Simulation summary

Compound & Case & Functional & Remark & Binding energy (positive if bound) relative to interstitial H 4.3 Å into the β-Ga2O3 (Fermi level at the VBM of β-Ga2O3) [eV] & Binding energy (positive if bound) relative to interstitial H 4.3 Å into the β-Ga2O3 (Fermi level at mid-gap of β-Ga2O3) [eV] \\
\hline
V_O–H complex near the a-Al$_2$O$_3$/β-Ga$_2$O$_3$($\bar{2}$01) interface & 3.3 Å into the β-Ga2O3 from interface 1 & HSE06 & one site in one model; the passivant doesn't stay bonded at the defect; not checked against measurements & -0.62 & -0.62 \\